{"formula": "L10 AlMn", "xc": "PBEsol+DMFT at 600 K with a fixed double counting, paramagnetic", "DMFT-calculated electronic gap of the paramagnet [eV]": 0.0, "largest DMFT instantaneous local moment m_inst along the spin quantisation axis [Bohr magnetons]": 2.99, "DMFT long-time local moment along one axis in the paramagnetic state, maximum over sites [Bohr magnetons]": 2.60}
{"formula": "Mn3Te4", "sg": "C2/m", "case": "double counting: fixed, bands: pbesol, kelvin: 600", "xc": "PBEsol+DMFT at 600 K with a fixed double counting, paramagnetic", "DMFT-calculated electronic gap of the paramagnet [eV]": 0.0, "DMFT long-time local moment along one axis in the paramagnetic state, maximum over sites [Bohr magnetons]": 3.89, "largest DMFT instantaneous local moment m_inst along the spin quantisation axis [Bohr magnetons]": 4.00}
{"formula": "MnW2Ti", "sg": "F-43m", "case": "j: 0.9, double counting: fixed, bands: r2scan, kelvin: 600", "xc": "r2SCAN+DMFT at 600 K with J = 0.9 eV and a fixed double counting, paramagnetic", "DMFT-calculated electronic gap of the paramagnet [eV]": 0.0, "DMFT mass enhancement": 1.27, "DMFT long-time local moment along one axis in the paramagnetic state, maximum over sites [Bohr magnetons]": 0.41}
{"formula": "ZnCoBaAs2", "sg": "I-4m2", "case": "double counting: fixed, bands: r2scan, kelvin: 600", "xc": "r2SCAN+DMFT at 600 K with a fixed double counting, paramagnetic", "DMFT-calculated electronic gap of the paramagnet [eV]": 0.0, "DMFT long-time local moment along one axis in the paramagnetic state, maximum over sites [Bohr magnetons]": 0.53, "largest DMFT instantaneous local moment m_inst along the spin quantisation axis [Bohr magnetons]": 1.51}
{"formula": "Fe8Nb3Zr", "sg": "P-3m1", "xc": "r2SCAN+DMFT at 600 K with a fixed double counting, paramagnetic", "DMFT-calculated electronic gap of the paramagnet [eV]": 0.0, "largest DMFT instantaneous local moment m_inst along the spin quantisation axis [Bohr magnetons]": 1.99, "DMFT long-time local moment along one axis in the paramagnetic state, maximum over sites [Bohr magnetons]": 0.84}
{"formula": "A-site-ordered perovskite Co2LaBaO6", "sg": "P4/mmm", "case": "double counting: following, bands: r2scan, kelvin: 600", "xc": "r2SCAN+DMFT at 600 K, paramagnetic", "DMFT-calculated electronic gap of the paramagnet [eV]": 0.0, "long-time local moment from DMFT [Bohr magnetons]": 0.44, "DMFT local moment μ_loc (instantaneous) [Bohr magnetons]": 1.27}
{"formula": "Mn6VC3", "sg": "P63mc", "case": "double counting: fixed, bands: pbesol, kelvin: 600", "xc": "PBEsol+DMFT at 600 K with a fixed double counting, paramagnetic", "DMFT-calculated electronic gap of the paramagnet [eV]": 0.0, "DMFT mass enhancement": 2.27, "Sommerfeld parameter γ per f.u. in dynamical mean-field theory (DMFT) [mJ/(mol K²)]": 66.2, "DMFT long-time local moment along one axis in the paramagnetic state, maximum over sites [Bohr magnetons]": 1.14, "largest DMFT instantaneous local moment m_inst along the spin quantisation axis [Bohr magnetons]": 2.33}
{"formula": "Ru4FeTa3", "sg": "Pbam", "case": "double counting: fixed, bands: r2scan, kelvin: 600", "xc": "r2SCAN+DMFT at 600 K with a fixed double counting, paramagnetic", "DMFT-calculated electronic gap of the paramagnet [eV]": 0.0, "DMFT mass enhancement": 1.40, "Sommerfeld parameter γ per f.u. in dynamical mean-field theory (DMFT) [mJ/(mol K²)]": 15.3, "DMFT long-time local moment along one axis in the paramagnetic state, maximum over sites [Bohr magnetons]": 0.60, "largest DMFT instantaneous local moment m_inst along the spin quantisation axis [Bohr magnetons]": 1.80}
{"formula": "Y3Co13Al2", "sg": "Cmmm", "case": "double counting: fixed, bands: r2scan, kelvin: 600", "xc": "r2SCAN+DMFT at 600 K with a fixed double counting, paramagnetic", "DMFT-calculated electronic gap of the paramagnet [eV]": 0.0, "DMFT long-time local moment along one axis in the paramagnetic state, maximum over sites [Bohr magnetons]": 0.73, "largest DMFT instantaneous local moment m_inst along the spin quantisation axis [Bohr magnetons]": 1.55}
{"formula": "Tc2MoBa3O9", "sg": "P63/mmc", "case": "double counting: following, bands: r2scan, kelvin: 600", "xc": "r2SCAN+DMFT at 600 K, paramagnetic", "DMFT-calculated electronic gap of the paramagnet [eV]": 0.0, "long-time local moment from DMFT [Bohr magnetons]": 1.34, "DMFT local moment μ_loc (instantaneous) [Bohr magnetons]": 2.06}
{"formula": "GaFe2La2Ge3", "sg": "P1", "case": "double counting: fixed, bands: r2scan, kelvin: 600", "xc": "r2SCAN+DMFT at 600 K with a fixed double counting, paramagnetic", "DMFT-calculated electronic gap of the paramagnet [eV]": 0.0, "DMFT long-time local moment along one axis in the paramagnetic state, maximum over sites [Bohr magnetons]": 1.34, "largest DMFT instantaneous local moment m_inst along the spin quantisation axis [Bohr magnetons]": 2.17}
{"formula": "MoMnSi", "sg": "Pnma", "case": "double counting: fixed, bands: r2scan, kelvin: 600", "xc": "r2SCAN+DMFT at 600 K with a fixed double counting, paramagnetic", "DMFT-calculated electronic gap of the paramagnet [eV]": 0.0, "DMFT long-time local moment along one axis in the paramagnetic state, maximum over sites [Bohr magnetons]": 1.64, "largest DMFT instantaneous local moment m_inst along the spin quantisation axis [Bohr magnetons]": 2.43}
{"formula": "RhCo3", "sg": "P63/mmc", "case": "double counting: fixed, bands: r2scan, kelvin: 600", "xc": "r2SCAN+DMFT at 600 K with a fixed double counting, paramagnetic", "DMFT-calculated electronic gap of the paramagnet [eV]": 0.0, "DMFT long-time local moment along one axis in the paramagnetic state, maximum over sites [Bohr magnetons]": 0.68, "largest DMFT instantaneous local moment m_inst along the spin quantisation axis [Bohr magnetons]": 1.60}
{"formula": "Au4CuPd2Ni", "sg": "P4/mmm", "case": "double counting: fixed, bands: pbesol, kelvin: 600", "xc": "PBEsol+DMFT at 600 K with a fixed double counting, paramagnetic", "DMFT-calculated electronic gap of the paramagnet [eV]": 0.0, "DMFT mass enhancement": 1.80, "Sommerfeld parameter γ per f.u. in dynamical mean-field theory (DMFT) [mJ/(mol K²)]": 12.6, "DMFT long-time local moment along one axis in the paramagnetic state, maximum over sites [Bohr magnetons]": 0.51, "largest DMFT instantaneous local moment m_inst along the spin quantisation axis [Bohr magnetons]": 1.01}
{"formula": "Y2Fe2GaGe2Si", "sg": "Amm2", "case": "u: 6.1, j: 0.75, double counting: fixed, bands: r2scan, kelvin: 550", "xc": "r2SCAN+DMFT at 550 K with U = 6.1 eV, J = 0.75 eV and a fixed double counting, paramagnetic", "DMFT-calculated electronic gap of the paramagnet [eV]": 0.0, "DMFT long-time local moment along one axis in the paramagnetic state, maximum over sites [Bohr magnetons]": 0.96, "largest DMFT instantaneous local moment m_inst along the spin quantisation axis [Bohr magnetons]": 1.94}
{"formula": "Hg4Pd5Ni", "sg": "P4/mmm", "case": "double counting: fixed, bands: r2scan, kelvin: 600", "xc": "r2SCAN+DMFT at 600 K with a fixed double counting, paramagnetic", "DMFT-calculated electronic gap of the paramagnet [eV]": 0.0, "DMFT long-time local moment along one axis in the paramagnetic state, maximum over sites [Bohr magnetons]": 0.70, "largest DMFT instantaneous local moment m_inst along the spin quantisation axis [Bohr magnetons]": 1.03}
{"formula": "Al2Co2Mn2SrGe2", "sg": "P4mm", "case": "double counting: fixed, kelvin: 600", "xc": "r2SCAN+DMFT at 600 K with a fixed double counting, paramagnetic", "DMFT-calculated electronic gap of the paramagnet [eV]": 0.0, "largest DMFT instantaneous local moment m_inst along the spin quantisation axis [Bohr magnetons]": 3.10}
{"formula": "Al3Ni2Fe", "sg": "P-3m1", "case": "double counting: fixed, kelvin: 600", "xc": "r2SCAN+DMFT at 600 K with a fixed double counting, paramagnetic", "DMFT-calculated electronic gap of the paramagnet [eV]": 0.0}
{"formula": "AlNiS2", "sg": "I212121", "case": "double counting: fixed, bands: pbesol, kelvin: 600", "xc": "PBEsol+DMFT at 600 K with no U on the anions and a fixed double counting, paramagnetic", "DMFT-calculated electronic gap of the paramagnet [eV]": 1.1, "DMFT long-time local moment along one axis in the paramagnetic state, maximum over sites [Bohr magnetons]": 0.90, "largest DMFT instantaneous local moment m_inst along the spin quantisation axis [Bohr magnetons]": 1.03}
{"formula": "Fe7Si", "sg": "Pm-3", "case": "double counting: fixed, bands: pbesol, kelvin: 600", "xc": "PBEsol+DMFT at 600 K with a fixed double counting, paramagnetic", "DMFT-calculated electronic gap of the paramagnet [eV]": 0.0, "DMFT mass enhancement": 3.69, "Sommerfeld parameter γ per f.u. in dynamical mean-field theory (DMFT) [mJ/(mol K²)]": 208.3, "DMFT long-time local moment along one axis in the paramagnetic state, maximum over sites [Bohr magnetons]": 1.56, "largest DMFT instantaneous local moment m_inst along the spin quantisation axis [Bohr magnetons]": 2.26}
{"formula": "Zr4CoPd4Pb4", "sg": "P-43m", "case": "double counting: fixed, bands: r2scan, kelvin: 600", "xc": "r2SCAN+DMFT at 600 K with a fixed double counting, paramagnetic", "DMFT-calculated electronic gap of the paramagnet [eV]": 0.0}
{"formula": "KNiO2", "sg": "C2/m", "case": "double counting: following, bands: r2scan, kelvin: 600", "xc": "r2SCAN+DMFT at 600 K, paramagnetic", "DMFT-calculated electronic gap of the paramagnet [eV]": 1.2}
{"formula": "Mn2Al5", "sg": "P63/mmc", "case": "double counting: fixed, bands: pbesol, kelvin: 600", "xc": "PBEsol+DMFT at 600 K with a fixed double counting, paramagnetic", "DMFT-calculated electronic gap of the paramagnet [eV]": 0.0, "DMFT long-time local moment along one axis in the paramagnetic state, maximum over sites [Bohr magnetons]": 1.63, "largest DMFT instantaneous local moment m_inst along the spin quantisation axis [Bohr magnetons]": 2.41}
{"formula": "Al2Mn2C3", "sg": "R-3m", "case": "double counting: fixed, bands: r2scan, kelvin: 600", "xc": "r2SCAN+DMFT at 600 K with a fixed double counting, paramagnetic", "DMFT-calculated electronic gap of the paramagnet [eV]": 0.0, "DMFT long-time local moment along one axis in the paramagnetic state, maximum over sites [Bohr magnetons]": 0.59, "largest DMFT instantaneous local moment m_inst along the spin quantisation axis [Bohr magnetons]": 1.97}